Crystal	Space group	System	Theory	Remark	Result	experiment
BiLi2O4Tl	I-42m, #121	-	MACE-MPA-0 (machine-learned potential)	-	ΔE_f -1.41 eV per atom	-
Cs4Au2SbP	Amm2	-	r2SCAN	-	volume 38.9 Å^3/atom	-
AsCsF6K	P3m1, #156	-	SevenNet-0 (machine-learned potential)	-	incompressibility 14 GPa	-
AuBa2Cd3Ge4	C222, #21	-	WC	-	electronic DOS in a window of about ±0.2 eV centered on the Fermi energy 0.228 states/eV per atom	-
CGe4Si	P3m1, #156	-	PET-MAD-S 1.6 (machine-learned potential)	-	volume 18.7 Å^3/atom	-
AlBiBrS4Sb	Cm, #8	-0.8% biaxial strain in the (001) plane	LDA	-	calculated VBM–CBM gap 1.44 eV	-
BaLaCd2Zn2	P-3m1	-	PBEsol	-	incompressibility 39 GPa	-
Br3FH2I3Sc3	Cm, #8	-	r2SCAN+D3(BJ)	-	volumetric mass density 4.857 g/cm^3; avg. NN distance r_NN 2.490 Å; lattice parameter a 6.487 Å; b 11.23 Å; unit-cell parameter c 7.597 Å; lattice parameter β (conventional cell) 106.5 °	-
Al2BaO9Sr2Zr	P-3m1, #164	-	HSEsol	-	volume 11.9 Å^3/atom	-
Ba2O6WZn	I4/mmm, #139	on the lattice of Sr2ZnWO6	HISS+SOC	-	calculated VBM–CBM gap 5.18 eV	-
CuW5	P4/mmm, #123	on the lattice of Nb5Cu	LDA	-	electronic DOS in a window of about ±0.2 eV centered on the Fermi energy 0.658 states/eV per atom	-
Ru5NiAl6	P4/mmm	-	PBEsol	-	ΔE_f -0.65 eV per atom	-
O8Sn3Ti	Immm, #71	-	MACE-MPA-0+D3(BJ) (machine-learned potential)	-	ΔE_f -2.23 eV per atom	-
AlHfPd2	P4/mmm, #123	on the lattice of MgHfPd2	HSEsol	-	calculated VBM–CBM gap 0.00 eV	unstrained AlHfPd2 (L2_1, Fm-3m): band gap 0 eV (a metal, no gap)
SeTe3Zn4	I-42m, #121	-	r2SCAN	-	volumetric mass density 5.556 g/cm^3; avg. NN distance r_NN 2.542 Å; lattice parameter a 6.005 Å; unit-cell parameter c 11.99 Å; average nearest-neighbor distance at the 4-coordinate Zn site 2.601 Å	-
As2CoLaNi	I-4m2, #119	-3% uniaxial strain along [001]	PBEsol	-	⟨ε_⊥⟩ 1.020 %	-
GaN2Sc	P2/m, #10	-	HSE06	doubtful: it includes the strain energy of another functional's geometry	ΔE_f -1.04 eV per atom	-
Al3Ba2InSe4Te4	Pm, #6	-	r2SCAN+D3(BJ)-ATM	-	effective mass of electrons 0.47 mₑ	-
NbZn	P21/m, #11	on the lattice of MoZn	r2SCAN-L	-	electronic DOS in a window of about ±0.2 eV centered on the Fermi energy 0.618 states/eV per atom	-
Cd3Te4Zn	Pm, #6	-	LDA	-	ΔE_f -0.26 eV per atom	-
MgY3N	Pm-3m	-3% biaxial strain in the (001) plane	optB86b-vdW	-	strain-induced change in total energy 22.27 meV atom⁻¹; average in-plane stress (tensile positive) -5.513 GPa	-
Ba2AlTaO6	Fm-3m	-	PBEsol0	-	calculated E_g^dir 5.820 eV	-
La2Mn2O3Se2	I4/mmm, #139	-	optB86b-vdW	doubtful: it includes the strain energy of another functional's geometry	ΔE_f -2.27 eV per atom	-
V4InSiC2	P-6m2	-	HSE06	-	volume 12.0 Å^3/atom	-
Ag2AuNb	I4/mmm, #139	-	HSE06	-	calculated VBM–CBM gap 0.00 eV	-
AgAu2In6Ni3	R-3, #148	+4.5% biaxial strain in the (0001) plane	optB86b-vdW	-	electronic DOS in a window of about ±0.4 eV centered on the Fermi energy 0.492 states/eV per atom	-
As5Ga4In	I-4, #82	on the lattice of InGa4P5	HSE06	-	calculated E_g^dir 2.019 eV	Ga0.8In0.2As (alloy, F-43m): band gap 1.13 eV (film, 300 K, direct, epitaxial single crystal on (100) GaAs, n = 1e17 to 1e18 cm-3, electroreflectance)
ClPS	P3m1, #156	-	r2SCAN+D3(BJ)	without LO-TO splitting	highest optical phonon frequency at Γ 443 cm⁻¹	-
AgSn2	P63/mmc	-	HSE06	-	electronic DOS in a window of about ±0.2 eV centered on the Fermi energy 0.398 states/eV per atom	-
As2Ga5P2Sb	R3m, #160	-	GAM	-	softest optical mode frequency at q = 0 (negative if unstable) 42.07 cm⁻¹	-
Pt3S4Se4Zr	P3m1, #156	-	HSE06+D3(BJ)	-	volume 19.8 Å^3/atom	-
F6GeRb2	Fm-3m, #225	on the lattice of Cs2GeF6	HSE06@PBE	-	calculated VBM–CBM gap 8.28 eV	-